Calculated properties

Calculations on cubic Al3Sc intermetallic (Pm-3m) with RPBE + defect scattering theory (remark: not checked against measurements; this defect holds the excess only above a site fraction of about 2e-07 at 400 °C) yield a residual resistivity per at.% of excess Sc (dilute limit, with Sc on Al's site as the compensating defect) of 15.5 μΩ cm.